Calculated properties

Crystal  Space group  Case  Method  Remark  Result
GaAl<sub>3</sub>P<sub>4</sub>  P-43m, no. 215  rhenium substitutional on gallium (Re<sub>Ga</sub>), an ordered alloy  HSE06  -  lowest stable charge state -1 e
α-AlF<sub>3</sub>(01-12) carrying one AlF<sub>3</sub> adspecies  -  reaction Al(OiPr)* + 2 F* → AlF2(OiPr)(g) at the added Al atom (originally bonded to 5 F), 1.92 nm² cell  HSE06-D3(BJ)//r2SCAN+rVV10  not checked against measurements  ΔE<sub>des</sub> of the etch product 3.79 eV
wurtzite gallium nitride  -  aluminum-magnesium pair (Al<sub>Ga</sub>–Mg<sub>Ga</sub>), charge 0, spin 1/2, about C1 symmetry, nucleus: Ga with 4 N at 1.91 to 1.96 Å, 1.91 Å from the atom with the most spin, the lower in isotropic coupling's size of 2 such  r2SCAN on HSE06 geometries  may not be the lowest state of this charge; not fully relaxed; the cell is far too small for this state  nuclear quadrupole coupling constant (NQCC) of gallium-69 -11.9 MHz; N↑ − N↓ in the atom's Voronoi cell -0.001 electrons
bulk solid phase of CaO  Fm-3m  etch reaction CaO(s) + 2 HCl(g) + 2 NH3(g) → CaCl2(NH3)2(g) + H2O(g)  HSE06-D3(BJ)//r2SCAN+rVV10  only r2SCAN+rVV10 has a lab check's verdict  net reaction energy per atom removed -1.01 eV
a-In-Zn-O (cation ratio In:Zn = 1:3)  -  O atom (bonded to 2 In and 2 Zn; 2.59 Å from the defect) at an O vacancy holding one H (charge -1; as H on metal; the missing O was bonded to 1 In and 3 Zn; nearest metals In at 1.5 Å, Zn at 1.8 Å, Zn at 1.9 Å, Zn at 2.2 Å and In at 3.3 Å)  r2SCAN  not checked against measurements; a learned potential made the glass; it may ionize in a larger cell; metals trap two of the electrons, and in HSE06 such forms are almost never as stable as charge +1; without the cell's charged background, about 0.2 eV higher per unit of positive charge; with the core hole its sign may differ  initial-state O 1s binding energy relative to the average for oxygen in the defect-free film -0.12 eV; initial-state O 1s core-level binding energy shift relative to the same atom in the defect-free structure -0.15 eV
polar Pca2₁ phase of ZrO<sub>2</sub> with 6.25 cat.% Mg and 12.5 cat.% Ta  -  stress-free, one quasi-random Zr26Ta4Mg2O64 cell, uniform polarization reversal with oxygen crossing the cation planes, through Pbcm  HSE06 on r2SCAN+rVV10 geometries  -  calculated E<sub>gap</sub> (at the transition state) 4.56 eV
rutile GeO2  P42/mnm  Ag on Ge's site, charge 0, spin 1/2, about D2h symmetry, nucleus: Ge with 6 O at 1.86 to 1.92 Å, 2.92 Å from the atom with the most spin, mean of 2 alike  DD-PBE0 on HSE06 geometries  the isotropic part lacks core polarization  isotropic component of the germanium-73 hyperfine tensor 2.15 MHz; uniaxial part (A∥ − A<sub>iso</sub>)/2 of the Ge-73 hyperfine tensor -0.06 MHz
monoclinic (P21/c) HfO2 with Ca on 6.25% of the cation sites and W on 6.25% of the cation sites  -  stress-free, one quasi-random Hf28Ca2W2O64 cell  r2SCAN  -  orientationally averaged static dielectric constant, clamped cell 19.1; smallest principal component of the clamped static dielectric tensor 15.5; middle eigenvalue of the static dielectric tensor at fixed strain 20.2; largest principal static dielectric constant at fixed strain 21.5
zincblende silicon carbide  -  boron substitutional on silicon (B<sub>Si</sub>), net spin 1 μB at charge 0 and 0 μB at charge -1  HISS  such values missed their lab check  E<sub>em</sub> for electron capture at q = 0 (vertical, if radiative) 0.60 eV; E<sub>opt</sub> (vertical), hole photoionization to the valence band from charge 0 2.15 eV
dissociation of Si<sub>2</sub>H<sub>6</sub>* into SiH<sub>3</sub>SiH<sub>2</sub>* and H* on the Si-terminated C54 TiSi<sub>2</sub>(111) surface precovered with 5.9 I atoms/nm²  -  1.36 nm² cell  r2SCAN+rVV10//rev-vdW-DF2  the same calculation in rev-vdW-DF2 missed its lab check on clean surfaces' barriers; the layer has a lower arrangement that the search missed; the surface itself rearranges; the layer rearranges into a higher form than its reference, and a lower one may exist; any barrier to entering the layer is left out  transition-state energy referenced to the vapour-phase reactant 0.31 eV
(101) surface of α-cristobalite SiO<sub>2</sub> with 4.9 Q³ silanols per nm²  -  reaction O-H* + Al(iBu)3 → O-Al(iBu)2* + isobutane (first ligand exchange), 1.63 nm² cell  rev-vdW-DF2//r2SCAN+rVV10  not checked against measurements  adsorption energy prior to reaction (negative values indicate binding) -1.26 eV; ΔE<sub>rxn</sub> (separated reactants → separated products) -2.46 eV; overall reaction energy at the most favourable site found (isolated reactants → isolated products) -2.77 eV; energy of the adsorbed products relative to the separated reactants, prior to desorption -2.76 eV; desorption energy of the gaseous byproduct 0.29 eV
BN  F-43m  Mo migration by the interstitial mechanism, path: the lowest for long-range travel, charge +2  r2SCAN  a rival form or path lies close; not checked against measurements  migration barrier at a hydrostatic volumetric strain of -1.5% 1.579 eV; migration barrier at a hydrostatic volumetric strain of +1.5% 1.832 eV; minimum hopping barrier among orientations at ε<sub>biaxial</sub> = -2% in the (001) plane 1.328 eV; minimum hopping barrier among orientations at ε<sub>biaxial</sub> = +2% in the (001) plane 1.983 eV; E<sub>m</sub> under [110] uniaxial stress at -1% strain (most favourable orientation) 1.817 eV; E<sub>m</sub> under [110] uniaxial stress at +1% strain (most favourable orientation) 2.070 eV
MoOCl<sub>4</sub> adsorbate on a bare germanium (100) substrate, p(2×2) buckled-dimer surface  -  coverage 0.78 per nm², reacted: split into MoOCl3 (on Ge) and Cl (on Ge), 1 Mo-Cl bond opened  ωB97M-V//r2SCAN+rVV10  the same calculation in r2SCAN+rVV10 missed its lab check; other products may be lower  energy of reactive adsorption from the gas phase, negative for exothermic adsorption -3.01 eV
adsorbate-free Ir(111)  -  reaction Ru(EtCp)2 → Ru(EtCp)* + EtCp* (dissociative adsorption), 1.02 nm² cell  RPBE//r2SCAN+rVV10  not checked against measurements  ΔE<sub>rxn</sub> from the separated reactants to the product 0.15 eV; ΔE<sub>rxn</sub> from the separated reactants to the product, at the most favourable site found 0.12 eV
C dangling bond (backed by three Si) with added H near the interface of nitrided SiO2 on 4H-SiC(11-20)  -  0.8 Å into the 4H-SiC from interface 1  HISS  one site in one model; a lower structure may be missing; the same calculation in HSE06 missed its lab check  reaction energy of defect passivation against molecular H<sub>2</sub>, with the Fermi level half the band gap above the 4H-SiC valence band edge (positive if endothermic, negative if exothermic) -2.25 eV
amorphous In-Ga-Zn oxide (In:Ga:Zn = 2:1:1)  -  O atom (of a hydroxyl; neighbours In at 2.13 Å (which has 4 O), In at 2.39 Å (6 O), In at 2.57 Å (6 O); H at 0.968 Å; 0.97 Å from the defect) at interstitial H (charge +1; as a hydroxyl; nearest metals In at 2.6 Å, In at 2.8 Å, In at 2.8 Å, In at 3.0 Å and Ga at 3.1 Å), 1 eV broadening, energy scale calibrated to ZnO's measured peak  r2SCAN with half a core hole  not checked against measurements; a learned potential made the glass  O K-edge absorption intensity at the top of peak 1 of 3 (as a cross section) 1.09 Mb; O K-edge absorption cross section at the 2nd of 3 peaks 1.14 Mb; O K-edge NEXAFS cross section at the 3rd of 3 maxima 0.67 Mb
tetragonal (P42/nmc) Hf<sub>0.5</sub>Zr<sub>0.5</sub>O<sub>2</sub> co-doped with 3.12 at.% Ge and 3.12 at.% Ce (cation basis)  -  stress-free, one quasi-random Hf15Zr15GeCeO64 cell  PBEsol  the same calculation in r2SCAN+rVV10 missed its lab check; functionals disagree widely  orientationally averaged static dielectric constant, clamped cell 51.1; smallest principal component of the clamped static dielectric tensor 21.0; middle eigenvalue of the static dielectric tensor at fixed strain 65.1; largest principal static dielectric constant at fixed strain 67.1
a-In-Ga-O (cation ratio In:Ga = 1:2)  -  In atom (bonded to 6 O; to 5 O without the defect; 3.68 Å from the defect) at an O vacancy (charge 0; the missing O was bonded to 1 In and 2 Ga; nearest metals Ga at 1.5 Å, In at 1.9 Å, Ga at 2.4 Å, In at 3.2 Å and Ga at 3.6 Å)  LAK on r2SCAN geometries  such values missed their lab check, which had only other elements; a learned potential made the glass  C_Q (e²qQ/h) of ¹¹⁵In 258 MHz
a-In-Zn-O (cation ratio In:Zn = 1:5)  -  Zn atom (bonded to 4 O at 1.94 to 2.02 Å) (the higher in coupling of 2 such), defect-free, quenched sample 4  r2SCAN with semicore states  such values missed their lab check; a learned potential made the glass; the sign means little, as η is near 1  ⁶⁷Zn NMR quadrupolar coupling parameter C_Q 23.2 MHz
wurtzite BeO  P63mc  P on Be's site, charge +1  HSE06  from a small supercell, whose images affect the defect strongly  distance between P and its 3 nearest O neighbours 1.65 angstrom; longitudinal force constant Φ<sub>L</sub>(P–O) for the 3 O atoms nearest to P 17.5 eV/Å²; 4th shortest P–O interatomic distance 2.29 angstrom; spring constant along the line from phosphorus to the 4th closest oxygen atom 1.6 eV/Å²
non-crystalline In–Ga–Zn oxide with [In]:[Ga]:[Zn] = 10:1:1  -  O atom (bonded to 3 In and 1 Zn; 3.11 Å from the defect) at an O vacancy (charge 0; the missing O was bonded to 2 In and 1 Ga; nearest metals In at 1.7 Å, Ga at 1.8 Å, In at 2.6 Å, Zn at 3.7 Å and Ga at 3.8 Å)  r2SCAN  not checked against measurements; a learned potential made the glass; with the core hole its sign may differ  initial-state O 1s binding energy relative to the average for oxygen in the defect-free film 0.31 eV; initial-state O 1s core-level binding energy shift relative to the same atom in the defect-free structure 0.34 eV
amorphous In-Zn oxide (In:Zn = 5:1)  -  O atom (bonded to 4 In at 2.09 to 2.28 Å) (the higher in coupling of 2 such), defect-free, quenched sample 5  r2SCAN with semicore states  such values missed their lab check; a learned potential made the glass  ¹⁷O NMR quadrupolar coupling parameter C_Q 2.34 MHz
freestanding (011)-oriented HfO<sub>2</sub> thin film 4 cation layers thick, cut from the ferroelectric orthorhombic Pca2_1 phase  -  polar axis c, with 3 H2O taken up on each face and 1 × (H⁺ taken off on the positive face and H⁺ added on the negative face) per 37 Å² cell  r2SCAN+rVV10  not checked against measurements; the bare film is only metastable  H<sub>2</sub>O uptake energy per cell with respect to the clean slab (negative values favor uptake) -10.344 eV
SiHI2 adsorbed on Ni/Si-terminated NiSi(111) precovered with 1.7 CH2CHCH2 per nm²  -  1.16 nm² cell  r2SCAN+rVV10//rev-vdW-DF2  the same calculation in rev-vdW-DF2 missed its lab check on clean surfaces; an adsorbed state may be short-lived  formation energy E<sub>f</sub> with respect to gaseous HI, SiH<sub>4</sub> and H<sub>2</sub> -2.86 eV; E<sub>ads</sub> − E<sub>ads</sub>(clean surface), positive if weaker 0.07 eV
RuSi (ruthenium monosilicide)  Pm-3m, no. 221  Ge impurity, rich limits set by the pure elements or spontaneous vacancies, ignoring other compounds  r2SCAN  this method missed its lab check; may not be converged with the cell's size; this route is in doubt  equilibrium activation energy Q for diffusion via Ru vacancies in the Ru-rich limit, measured from its lowest-energy site 7.22 eV; activation energy for Ru-vacancy-mediated diffusion at equilibrium under Si-rich conditions, referenced to the most stable site 6.41 eV
rhombohedral lanthanum aluminate  R-3c, no. 167  fluorine-nitrogen pair (F<sub>O</sub>–N<sub>O</sub>), charge 0  r2SCAN  -  Q_Al (Bader, single atom at r = 1.4 Å from the defect centre) 2.50 e; La Bader charge (mean of 2 atoms, 2.3 Å from defect centre) 2.13 e; Q_O (Bader, single atom at r = 2.3 Å from the defect centre) -1.56 e; Q_O (Bader, single atom at r = 2.9 Å from the defect centre) -1.55 e; Q_Al (Bader, single atom at r = 3.0 Å from the defect centre) 2.50 e; Q_O (Bader, single atom at r = 3.0 Å from the defect centre) -1.56 e
thermal ALD of MoSi<sub>2</sub> from MoBr<sub>4</sub> followed by SiCl<sub>4</sub> and then H<sub>2</sub> on the Si-terminated h-MoSi<sub>2</sub>(10-11) surface  -  doses: 10 Pa for 2 s then 100 Pa for 10 s then 100 Pa for 10 s, with 5 s purges  a mean-field microkinetic model on r2SCAN+rVV10//rev-vdW-DF2 (worse than guessing on published processes)  this model missed its lab check; growth from the precursor alone may be false; some by-products' volatility is assumed; saturation is unsure, as dense layers rebuild the surface; no growth of MoSi2, with solid MoBr2 favoured; that may be false, as this functional puts deposition too far uphill  net Mo gain per ALD cycle at a substrate temperature of 100 °C 0.00 atoms/nm²; net Si gain per ALD cycle at a substrate temperature of 100 °C 0.00 atoms/nm²
H/Si(110) at a coverage of one H on every top-layer Si atom  -  etch step H2O2(g) → H2O (near the surface, with no covalent bond to it) + O (on the site's own Si and its neighbour Si), with the surface's Si-Si parted (the first reaction of H2O2 near the Si-Si back bond of (*Si)(*SiH)2SiF), 1.25 nm² cell  HSE06-D3(BJ)//r2SCAN+rVV10  r2SCAN+rVV10 missed its lab check on barriers; a structure isn't fully relaxed; another bond may react more easily  activation energy from the adsorbed state 1.03 eV; saddle-point energy relative to the separated-reactant asymptote 0.80 eV; ΔE‡_rev 5.76 eV; overall barrier height (largest energy of any state relative to any preceding state) 1.03 eV
monoclinic gallium oxide  -  manganese substitutional on gallium (Mn<sub>Ga</sub>), charge -1, spin 5/2, on the Ga site with 6 O at a mean 2.00 Å, about Cs symmetry, nucleus: Ga with 6 O at 1.89 to 2.10 Å, 3.05 Å from the atom with the most spin, mean of 2 alike  r2SCAN on HSE06 geometries  the isotropic part lacks core polarization; in a test radical the isotropic part was over 25% off the all-electron value  A<sub>iso</sub>(⁶⁹Ga) 8.65 MHz; b(⁶⁹Ga) (axial hf term, A∥ = a + 2b) 0.57 MHz
the reaction CoH(PF3)4* + H* → Co(PF3)4* + H2* on Co/Si-terminated CoSi2(110)  -  -  rev-vdW-DF2  -  breaking Co-H bond distance at the TS 2.30 angstrom; d<sub>TS</sub>(H–H) of the forming bond 0.91 angstrom; abs(ν<sub>imag</sub>) at the TS, rigid slab 186 cm-1; net Bader charge of the adsorbate at the transition state -0.57 e; ΔZPE‡ (forward) -0.09 eV
Sn_In defect near the interface between amorphous Al<sub>2</sub>O<sub>3</sub> and the amorphous In<sub>3</sub>GaZn<sub>2</sub>O<sub>8</sub> beneath it  -  2.4 Å into the amorphous In3GaZn2O8 from interface 1, at a site bonded to 5 O  HISS  one site in one model; shallow levels aren't counted  lowest-formation-energy charge state across the whole amorphous In<sub>3</sub>GaZn<sub>2</sub>O<sub>8</sub> band gap 1 e
unmodified NiAl (110) surface  -  ordered monolayer of the thiol C12H23F3S (R-SH → RS* + ½ H2, R = 12,12,12-trifluorododecyl), 4.33 molecules per nm², 1 per cell  rev-vdW-DF2  this kind of calculation missed its lab check; such tilts were far too large  tail tilt angle θ from the surface normal 39 degrees